Calculated properties

* adsorbate-free Mo (110) facet, C atom (bonded to 3 H and C; one of 3 alike) of intact adsorbed tBuNH2, surface coverage 0.89 nm⁻²: PBEsol ΔSCF on r2SCAN+rVV10 geometries (remark: not checked against measurements) core-level C 1s binding-energy shift (relative to C bonded to 3 H and C in gaseous tBuNH2, after adding the adsorbate-free surface's work function) -0.81 eV
* SiO2/4H-SiC(1-100) interface, C atom (bonded to 4 Si at 1.85 to 2.14 Å; 3.0 Å from the defect's centre; 3.8 Å into the 4H-SiC from the interface) at a C vacancy (charge -2; 5.6 Å into the 4H-SiC from the interface) in a stack: HSE06 ΔSCF (remark: atoms' shifts narrowly missed their lab check; one small model of the interface) C 1s binding energy shift with respect to the average in the interior of defect-free 4H-SiC -1.38 eV
* aminated monoclinic HfO2(001) with 3.8 × 10¹⁴ cm⁻² bridging NH2 and 3.8 × 10¹⁴ cm⁻² bridging OH, C atom (bonded to 2 C and O) of intact adsorbed hexafluoroacetylacetone (enol), surface coverage 0.95 nm⁻²: r2SCAN ΔSCF on r2SCAN+rVV10 geometries (remark: not checked against measurements; the surface is metastable, as it has a lower form; at best metastable, as a reacted form is lower; a bond of the surface opens) relative C 1s binding energy (zero at C bonded to O and 2 C in Hhfac vapour, 1.31, 1.36 and 1.52 Å from the neighbouring heavy atoms) -3.12 eV, initial-state part of the C 1s shift (relative to C bonded to O and 2 C in gaseous Hhfac, 1.31, 1.36 and 1.52 Å from its heavy neighbours) -2.16 eV, final-state (screening) part of the C 1s shift (relative to C bonded to O and 2 C in gaseous Hhfac, 1.31, 1.36 and 1.52 Å from its heavy neighbours) -0.96 eV
* Ge(100)-(2×1):H with H–Ge–Ge–H dimers, C atom (in C6H18N3Ti; bonded to 3 H and N; one of 6 alike) of the adsorbed product of the step Ge-H* + Ti(NMe2)4 → Ge-Ti(NMe2)3* + HNMe2, surface coverage 0.78 nm⁻²: r2SCAN ΔSCF on r2SCAN+rVV10 geometries (remark: not checked against measurements; the product may have lower forms) core-level C 1s binding-energy shift relative to C bonded to 3 H and N in gaseous Ti(NMe2)4, a mean over 8 such atoms 0.05 eV, initial-state part of the C 1s shift (relative to C bonded to 3 H and N in gaseous Ti(NMe2)4, a mean over 8 such atoms) 1.11 eV, final-state (screening) part of the C 1s shift (relative to C bonded to 3 H and N in gaseous Ti(NMe2)4, a mean over 8 such atoms) -1.06 eV
* (101) face of alpha-cristobalite SiO2 carrying 4.9 hydroxyls per square nanometre as single silanols, C atom (in C12H21O5Ti; bonded to 3 C and Ti; C-C 1.46 to 1.53 Å, C-Ti 2.18 Å) of the adsorbed product of the step O-Ti(C5Me5)(OMe)2* + O3 → O-Ti(OMe)2(C5Me5O3)* (earlier: Ti(C5Me5)(OMe)3 binds at O-H and loses OMe as MeOH), surface coverage 0.61 nm⁻²: r2SCAN ΔSCF on r2SCAN+rVV10 geometries (remark: not checked against measurements; the product may have lower forms) core-level C 1s binding-energy shift (relative to C bonded to 3 C and Ti in gaseous Ti(C5Me5)(OMe)3) -0.06 eV, initial-state part of the C 1s shift (relative to C bonded to 3 C and Ti in gaseous Ti(C5Me5)(OMe)3) 0.60 eV, final-state (screening) part of the C 1s shift (relative to C bonded to 3 C and Ti in gaseous Ti(C5Me5)(OMe)3) -0.66 eV
* O(2×2)/Ru(0001) surface with hcp-site O at 1/4 ML coverage, C atom (bonded to 2 H, N and C) of intact adsorbed HNEtMe, surface coverage 0.99 nm⁻²: RPBE ΔSCF on r2SCAN+rVV10 geometries (remark: not checked against measurements) core-level C 1s binding-energy shift (relative to C bonded to 2 H, N and C in gaseous HNEtMe, after adding the adsorbate-free surface's work function) -0.80 eV
* hydroxylated wurtzite ZnO(0001) (5.6 bridging OH/nm²), C atom (bonded to H and 2 C; one of 3 alike) of intact adsorbed pyridine, surface coverage 0.92 nm⁻²: HSE06 ΔSCF on r2SCAN+rVV10 geometries (remark: not checked against measurements; the slab has an unscreened polarization field; a bond of the surface opens; less sure, as electrons probably drifted into a level that the hole pulls down) C 1s core-level shift relative to C bonded to H and 2 C in gas-phase pyridine, averaged over 3 such atoms -1.18 eV
* bare θ-TaN(0001), ending in Ta, C atom (in C5HF6O2; bonded to O and 2 C, and to Ta of the surface; one of 2 alike) of reacted hexafluoroacetylacetone (enol) (split into C5HF6O2 (on Ta) and H (on Ta)), surface coverage 1.12 nm⁻²: RPBE ΔSCF on r2SCAN+rVV10 geometries (remark: not checked against measurements; the surface is metastable, as it has a lower form; other products may be lower) core-level C 1s binding-energy shift (relative to C bonded to O and 2 C in gaseous Hhfac, a mean over 2 such atoms, after adding the adsorbate-free surface's work function) -3.92 eV
* (111) face of TiN with NH filling all positions of the missing next nitrogen layer, C atom (in C4H10AlO; bonded to H, O and 2 C) of the adsorbed product of the step N-H* + AlMe2(OiPr) → N-AlMe(OiPr)* + CH4, surface coverage 1.08 nm⁻²: RPBE ΔSCF on r2SCAN+rVV10 geometries (remark: not checked against measurements; an idealized termination; the product may have lower forms; the hole is probably overscreened in this small cell) core-level C 1s binding-energy shift (relative to C bonded to H, O and 2 C in gaseous AlMe2(OiPr), after adding the adsorbate-free surface's work function) -2.11 eV
* hydroxyl-terminated hexagonal La2O3(0001) with a surface OH density of 10.0 nm⁻², C atom (in C3H7AlO; bonded to H, O and 2 C) of the adsorbed product of the step O-H* + O-AlMe(OiPr)* → (O)2Al(OiPr)* + CH4 (earlier: AlMe2(OiPr) monomer binds at O-H and loses Me as CH4), surface coverage 0.83 nm⁻²: HSE06 ΔSCF on r2SCAN+rVV10 geometries (remark: not checked against measurements; one of several forms of this termination; the surface is metastable, as it has a lower form; the product may have lower forms; a little less sure, as it converged slowly) C 1s BE shift from gas-phase DMAI (reference atom: C bonded to H, O and 2 C) -1.32 eV
* bare monoclinic ZrO2(-111), C atom (bonded to 2 F and C, and to O of the surface) of intact adsorbed hexafluorobutadiene, coverage 0.75 per nm²: r2SCAN ΔSCF on r2SCAN+rVV10 geometries (remark: not checked against measurements; at best metastable, as a reacted form is lower) C 1s binding energy shift relative to C bonded to 2 F and C in gas-phase C4F6 -0.23 eV, initial-state C 1s CLS vs. C with 2 F and one C as nearest neighbors in C4F6 vapor 0.70 eV, C 1s final-state shift vs. C with 2 F and one C as nearest neighbors in C4F6 vapor -0.93 eV
* adsorbate-free Ir (111) facet, C atom (in C4H13NSi2; bonded to 3 H and Si; one of 4 alike) of reacted SiMe3(NHSiMe3) (split into C4H13NSi2 (on Ir) and 2 × CH3 (on Ir)), surface coverage 0.98 nm⁻²: RPBE ΔSCF on r2SCAN+rVV10 geometries (remark: not checked against measurements; other products may be lower; a charge-transfer final state, so the main line may lie higher) core-level C 1s binding-energy shift (relative to C bonded to 3 H and Si in gaseous SiMe3(NHSiMe3), after adding the adsorbate-free surface's work function) -0.13 eV
* Si(100)-(2×1):H with H–Si–Si–H dimers, C atom (in C6H14O3V; bonded to 3 H and C; one of 4 alike) of the adsorbed product of the step Si-H* + VO(OiPr)3 → Si-VO(OiPr)2* + iPrOH, surface coverage 0.85 nm⁻²: PBEsol ΔSCF on r2SCAN+rVV10 geometries (remark: not checked against measurements; the product may have lower forms) core-level C 1s binding-energy shift (relative to C bonded to 3 H and C in gaseous VO(OiPr)3) -0.57 eV
* adsorbate-free Ta (110) facet, C atom (bonded to 3 H and N; one of 2 alike) of intact adsorbed SiMe3(NMe2), surface coverage 0.81 nm⁻²: PBEsol ΔSCF on r2SCAN+rVV10 geometries (remark: not checked against measurements) core-level C 1s binding-energy shift (relative to C bonded to 3 H and N in gaseous SiMe3(NMe2), after adding the adsorbate-free surface's work function) -0.50 eV
* pristine MgO(100), C atom (bonded to 3 H and N; one of 4 alike) of intact adsorbed W(NtBu)2(NMe2)2, surface coverage 0.57 nm⁻²: HSE06 ΔSCF on r2SCAN+rVV10 geometries (remark: not checked against measurements) C 1s binding energy shift with respect to C bonded to 3 H and N in gas-phase BTBMW -1.10 eV
* pristine In0.5Ga0.5As(110), C atom (bonded to O and 2 C) of intact adsorbed hexafluoroacetylacetone (enol), surface coverage 0.69 nm⁻²: PBEsol ΔSCF on r2SCAN+rVV10 geometries (remark: not checked against measurements; the alloy is an ordered stand-in; less sure, as electrons probably drifted into a level that the hole pulls down) relative C 1s binding energy (zero at C bonded to O and 2 C in Hhfac vapour, 1.23, 1.43 and 1.54 Å from the neighbouring heavy atoms) -3.42 eV
* bare W(110), C atom (bonded to H and 2 C, and to 2 W of the surface) of intact adsorbed Ru(EtCp)2, coverage 0.88 per nm²: r2SCAN ΔSCF on r2SCAN+rVV10 geometries (remark: not checked against measurements; partly dissociated, with a bond stretched by over 18%) E_B(C 1s) + Φ(adsorbate-free surface) − E_B(C 1s of C bonded to H, 2 C and Ru in gaseous Ru(EtCp)2, heavy neighbors at 1.43, 1.43 and 2.18 Å) -0.52 eV, initial-state part of the C 1s shift (relative to C bonded to H, 2 C and Ru in gaseous Ru(EtCp)2, 1.43, 1.43 and 2.18 Å from its heavy neighbours, after adding the adsorbate-free surface's work function) 1.98 eV
* adsorbate-free Cu (111) facet, C atom (in C2H5; bonded to 2 H and C, and to 3 Cu of the surface) of the adsorbed product of the step ZnEt* → Zn* + Et* (earlier: ZnEt2 dissociates at its bond to Et), surface coverage 1.14 nm⁻²: PBEsol ΔSCF on r2SCAN+rVV10 geometries (remark: not checked against measurements; the product may have lower forms) C 1s core-level shift vs. C bonded to 3 H and C in gaseous DEZ (adsorbate-free surface work function added) -1.63 eV
* adsorbate-free Ti (0001) facet, C atom (in C4H10NSi; bonded to 2 H and Si, and to 3 Ti of the surface) of reacted SiMe2(NMe2)2 (split into C4H10NSi (on Ti), 2 × H (on Ti) and C2H6N (on Ti)), surface coverage 0.84 nm⁻²: r2SCAN ΔSCF on r2SCAN+rVV10 geometries (remark: not checked against measurements; other products may be lower) work-function-corrected C 1s BE shift (adsorbate-free surface Φ added) relative to C bonded to 3 H and Si in gas-phase Me2Si(NMe2)2 -1.33 eV, initial-state part of the C 1s shift (relative to C bonded to 3 H and Si in gaseous SiMe2(NMe2)2, after adding the adsorbate-free surface's work function) 1.99 eV, final-state (screening) part of the C 1s shift (relative to C bonded to 3 H and Si in gaseous SiMe2(NMe2)2, after adding the adsorbate-free surface's work function) -3.32 eV
* hydroxylated α-Al2O3(0001) termination with 15.3 μ-OH/nm², C atom (in a molecule with no bond to the surface; bonded to 2 C and 2 Co) of intact adsorbed dicobalt hexacarbonyl tert-butylacetylene, surface coverage 0.73 nm⁻²: PBEsol ΔSCF on r2SCAN+rVV10 geometries (remark: not checked against measurements) core-level C 1s binding-energy shift (relative to C bonded to 2 C and 2 Co in gaseous CCTBA) -0.95 eV
* gaseous ethanol (EtOH), C atom (bonded to 3 H and C), molecule in vacuo: all-electron r2SCAN ΔSCF on r2SCAN+rVV10 geometries C 1s binding energy shift relative to C bonded to 4 H in gas-phase CH4 -0.11 eV
* adsorbate-free Co (0001) facet, C atom (bonded to 2 H and 2 C; one of 2 alike) of intact adsorbed tricarbonyl(1,3-cyclohexadiene)ruthenium, surface coverage 1.19 nm⁻²: RPBE ΔSCF on r2SCAN+rVV10 geometries (remark: not checked against measurements; the hole is probably overscreened in this small cell; a charge-transfer final state, so the main line may lie higher) core-level C 1s binding-energy shift (relative to C bonded to 2 H and 2 C in gaseous Ru(chd)(CO)3, after adding the adsorbate-free surface's work function) -0.91 eV
* bare (110)-oriented surface of rutile-structured TiO2, C atom (in C2H6In; bonded to 3 H and In; one of 2 alike) of the adsorbed product of the step InMe3 → InMe2* + Me*, surface coverage 0.87 nm⁻²: PBEsol ΔSCF on r2SCAN+rVV10 geometries (remark: not checked against measurements; the product may have lower forms) ΔBE(C 1s) vs. C bonded to 3 H and In in InMe3(g) 0.15 eV
* pristine AlN(10-10), C atom (bonded to 3 C) of adsorbed Pt(MeCp)Me3 (with a ligand detached from its metal), surface coverage 1.08 nm⁻²: r2SCAN ΔSCF on r2SCAN+rVV10 geometries (remark: not checked against measurements; partly dissociated, with a bond stretched by over 18%) core-level C 1s binding-energy shift (relative to C bonded to 3 C and Pt in gaseous Pt(MeCp)Me3) -1.01 eV, initial-state part of the C 1s shift (relative to C bonded to 3 C and Pt in gaseous Pt(MeCp)Me3) 0.22 eV, final-state (screening) part of the C 1s shift (relative to C bonded to 3 C and Pt in gaseous Pt(MeCp)Me3) -1.23 eV
* clean β-Si3N4(0001) surface, C atom (in C4H10AlO; bonded to 3 H and C; one of 2 alike) of the adsorbed product of the step AlMe2(OiPr) → AlMe(OiPr)* + Me*, surface coverage 0.67 nm⁻²: r2SCAN ΔSCF on r2SCAN+rVV10 geometries (remark: not checked against measurements; the surface is metastable, as it has a lower form; the product may have lower forms) C 1s binding energy shift relative to C bonded to 3 H and C in gas-phase AlMe2(OiPr) 0.32 eV, initial-state part of the C 1s shift (relative to C bonded to 3 H and C in gaseous AlMe2(OiPr)) 1.27 eV, C 1s CLS, final-state (screening) term, relative to C bonded to 3 H and C in gaseous AlMe2(OiPr) -0.95 eV
* gaseous (tert-butyl)phosphine (PH2(tBu)), C atom (bonded to 3 C and P), molecule in vacuo: all-electron r2SCAN ΔSCF on r2SCAN+rVV10 geometries C 1s binding energy shift relative to C bonded to 4 H in gas-phase CH4 -0.10 eV
* adsorbate-free (111) surface of CoSi2 with Si/Co/Si as its top three atomic layers, C atom (in C2H6N; bonded to 3 H and N; one of 2 alike) of reacted Ta(NMe2)5 (split into C8H24N4Ta (on Co and Si) and C2H6N (on Si)), surface coverage 0.91 nm⁻²: r2SCAN ΔSCF on r2SCAN+rVV10 geometries (remark: not checked against measurements; other products may be lower) C 1s XPS chemical shift vs. C bonded to 3 H and N in gas-phase Ta[N(CH3)2]5 (adsorbate-free surface work function added) -0.15 eV
* (0001) face of SiC (4H polytype) bearing one OH per uppermost Si atom, C atom (in C6H18N3Ti; bonded to 3 H and N; one of 6 alike) of the adsorbed product of the step O-H* + Ti(NMe2)4 → O-Ti(NMe2)3* + HNMe2, surface coverage 1.02 nm⁻²: PBEsol ΔSCF on r2SCAN+rVV10 geometries (remark: not checked against measurements; an idealized termination; the product may have lower forms) core-level C 1s binding-energy shift relative to C bonded to 3 H and N in gaseous Ti(NMe2)4, a mean over 8 such atoms -0.38 eV
* pristine GaN(10-10), C atom (in C4H13N2Si; bonded to 3 H and N; C-N 1.45 Å; one of 2 alike) of reacted SiH(NMe2)3 (split into C4H13N2Si (on Ga and N) and C2H6N (on Ga)), surface coverage 1.01 nm⁻²: HSE06 ΔSCF on r2SCAN+rVV10 geometries (remark: not checked against measurements; other products may be lower) ΔBE(C 1s) vs. C bonded to 3 H and N in SiH(NMe2)3(g) -0.45 eV
* adsorbate-free Pt (111) facet, C atom (in C5H16NSi2; bonded to 3 H and Si; one of 5 alike) of reacted SiMe3(NHSiMe3) (split into C5H16NSi2 (on Pt) and CH3 (on Pt)), surface coverage 0.94 nm⁻²: r2SCAN ΔSCF on r2SCAN+rVV10 geometries (remark: not checked against measurements; other products may be lower) core-level C 1s binding-energy shift (relative to C bonded to 3 H and Si in gaseous SiMe3(NHSiMe3), after adding the adsorbate-free surface's work function) -0.24 eV, initial-state part of the C 1s shift (relative to C bonded to 3 H and Si in gaseous SiMe3(NHSiMe3), after adding the adsorbate-free surface's work function) 1.71 eV, final-state (screening) part of the C 1s shift (relative to C bonded to 3 H and Si in gaseous SiMe3(NHSiMe3), after adding the adsorbate-free surface's work function) -1.95 eV